With DFT-r2SCAN, we obtain for KTi2SbO6 (space group P-3) a net magnetization of 0.00 Bohr magnetons per atom.

With DFT-r2SCAN, we obtain for Rb$_{3}$KBa$_{2}$Cu$_{2}$ (space group P3) a net magnetization of 0.00 Bohr magnetons per atom.